## La3RhGa (C2/m)
r2SCAN results
mean Bader basin volume V_Bader of La: 27.1 Å^3
mean Bader basin volume V_Bader of Rh: 28.4 Å^3
mean Bader basin volume V_Bader of Ga: 31.8 Å^3

## BaRhSnGe (P4/nmm)
r2SCAN results
mean Bader basin volume V_Bader of Ba: 29.2 Å^3
mean Bader basin volume V_Bader of Rh: 19.9 Å^3
mean Bader basin volume V_Bader of Sn: 35.9 Å^3
mean Bader basin volume V_Bader of Ge: 23.5 Å^3

## VNi15Ge4 (P4/mmm)
r2SCAN results
mean Bader basin volume V_Bader of V: 9.0 Å^3
mean Bader basin volume V_Bader of Ni: 10.8 Å^3
mean Bader basin volume V_Bader of Ge: 12.4 Å^3

## Cs2TiI2Br4 (I4/mmm)
r2SCAN+rVV10 results
mean Bader basin volume V_Bader of Cs: 37.5 Å^3
mean Bader basin volume V_Bader of Ti: 9.6 Å^3
mean Bader basin volume V_Bader of I: 46.0 Å^3
mean Bader basin volume V_Bader of Br: 37.3 Å^3

## Ca4AgGa (P4/mmm)
r2SCAN results
mean Bader basin volume V_Bader of Ca: 19.9 Å^3
mean Bader basin volume V_Bader of Ag: 55.2 Å^3
mean Bader basin volume V_Bader of Ga: 48.4 Å^3

## TlZnInBr4 (P2_1/m)
r2SCAN+rVV10 results
mean Bader basin volume V_Bader of Tl: 31.1 Å^3
mean Bader basin volume V_Bader of Zn: 13.1 Å^3
mean Bader basin volume V_Bader of In: 31.2 Å^3
mean Bader basin volume V_Bader of Br: 36.3 Å^3

## ScHfNi2Sn2 (P3m1)
r2SCAN results
mean Bader basin volume V_Bader of Sc: 11.3 Å^3
mean Bader basin volume V_Bader of Hf: 15.1 Å^3
mean Bader basin volume V_Bader of Ni: 17.1 Å^3
mean Bader basin volume V_Bader of Sn: 24.1 Å^3

## Ca4IrPd (C2/c)
r2SCAN results
mean Bader basin volume V_Bader of Ca: 17.8 Å^3
mean Bader basin volume V_Bader of Ir: 40.3 Å^3
mean Bader basin volume V_Bader of Pd: 52.2 Å^3

## PbMgNiF6 (P-31c)
r2SCAN+U results
mean Bader basin volume V_Bader of Pb: 22.1 Å^3
mean Bader basin volume V_Bader of Mg: 4.5 Å^3
mean Bader basin volume V_Bader of Ni: 8.8 Å^3
mean Bader basin volume V_Bader of F: 15.1 Å^3

## Fe4Pt (I4/m)
r2SCAN results
mean Bader basin volume V_Bader of Fe: 11.2 Å^3
mean Bader basin volume V_Bader of Pt: 18.4 Å^3

## Ta2Fe3Sn (P6_3/mmc)
r2SCAN results
mean Bader basin volume V_Bader of Ta: 16.3 Å^3
mean Bader basin volume V_Bader of Fe: 12.9 Å^3
mean Bader basin volume V_Bader of Sn: 18.2 Å^3

## FeWTe2 (P3m1)
r2SCAN+rVV10 results
mean Bader basin volume V_Bader of Fe: 12.0 Å^3
mean Bader basin volume V_Bader of W: 16.3 Å^3
mean Bader basin volume V_Bader of Te: 31.6 Å^3